DFT results

tungsten trioxide (WO3) [No. 129], -1.5% biaxial strain in the (100) plane by PBEsol → energy relative to the unstrained cell 5.772 meV/atom, mean in-plane stress, positive in tension -4.279 GPa
CaVCrO4 [No. 74] by PBEsol → formation energy -2.40 eV per atom
Cu2InAlSe4 [No. 82] by SevenNet-l3i5 (machine-learned potential) → volume 23.7 Å³ per atom
Zn3Al2S6 [R3] by r2SCAN → hole mass (harmonic mean over directions) 1.242 m_e
BaAg2Se2 [No. 164] by PBE → formation energy -0.88 eV per atom
Cu3Te2 [P4mm], +3% biaxial strain in the (001) plane by PBEsol → calculated band gap 0.00 eV
Hf6CN5 [C2/m] by r2SCAN → lattice constant a 13.99 Å, lattice constant b 3.204 Å, lattice constant c 6.405 Å, density 13.70 g/cm³, mean distance to the nearest neighbour 2.241 Å, β of the conventional cell 103.3 °
ZnSnO2 [No. 129] by MACE-MPA-0+D3(BJ) (machine-learned potential) → volume 14.9 Å³ per atom
SrIn2SbP [No. 186] by MACE-MPA-0 (machine-learned potential) → elastic constant C44 21.80 GPa, Poisson's ratio (Hill average) 0.285, longitudinal speed of sound in a polycrystal 3.596 km/s, transverse speed of sound in a polycrystal 1.971 km/s, elastic Debye temperature 208.3 K
Na4H3F [No. 123], +1.5% shear strain between [110] and [001] by PBEsol0 → calculated band gap 5.68 eV
W3Mo3B2P2 [Amm2], -2% biaxial strain in the (001) plane by LDA → density of states within about 0.2 eV of the Fermi level 0.534 states/eV per atom, energy relative to the unstrained cell 14.17 meV/atom, mean in-plane stress, positive in tension -8.954 GPa
KSnH3 [No. 221] by PET-OMat-S (machine-learned potential) (remark: without LO-TO splitting) → highest zone-center phonon frequency 530 cm⁻¹
Ti4ZnGeC2 [No. 187], +1% biaxial strain in the (10-10) plane by PBE → density of states within about 0.2 eV of the Fermi level 0.495 states/eV per atom, energy relative to the unstrained cell 2.263 meV/atom, mean in-plane stress, positive in tension 2.915 GPa
Nb4S3Se3Te2 [No. 156] by rev-vdW-DF2 → density 5.999 g/cm³, mean distance to the nearest neighbour 2.585 Å, lattice constant a 3.453 Å, lattice constant c 25.74 Å, mean distance from the Nb site to its 6 nearest neighbours 2.611 Å
ordered MgSe0.75S0.25 [No. 221] by PBE → density 3.781 g/cm³, mean distance to the nearest neighbour 2.719 Å, lattice constant a 5.438 Å, mean distance from the Mg site to its 6 nearest neighbours 2.719 Å
MoSiC2 [No. 156], +3% biaxial strain in the (10-10) plane, other dimensions held by r2SCAN (remark: doubtful: the average over energy may be far from the value at the Fermi level itself, and can even change the other way) → density of states within about 0.2 eV of the Fermi level 0.294 states/eV per atom
TaPtSe4 [No. 15], +0.75% uniaxial strain along [010] by PBE+D3(BJ) → longest distance from Se to its first shell of neighbours 2.663 Å, mean transverse strain -0.282 %
Ba2SrO3 [No. 164], at 4 GPa by PW91 → volume 19.4 Å³ per atom
BeZn3Te4 [No. 160] by PBEsol → volume 26.5 Å³ per atom
CaSrHf2O6 [No. 38] by PBEsol → mean electron effective mass 0.55 electron masses
Ga2NAs [P3m1] by PBEsol+D3 (remark: doubtful: it includes the strain energy of another functional's geometry) → formation energy -0.12 eV per atom
ordered Cd0.5Zn0.5Te [No. 115] by PBE → calculated band gap 0.72 eV
NaBi2 [Fd-3m] by r2SCAN → density 7.100 g/cm³, mean distance to the nearest neighbour 3.507 Å, lattice constant a 9.379 Å, mean distance from the Na site to its 16 nearest neighbours 3.932 Å
ordered ZrS1.5Se0.5 [No. 160], on the lattice of Mo2S3Se by PBE+D3(BJ) → density of states within about 0.2 eV of the Fermi level 0.593 states/eV per atom